Calculated properties

At the HISS level, CuNb (P6$_3$/mmc) shows a calculated energy gap of 0.00 eV.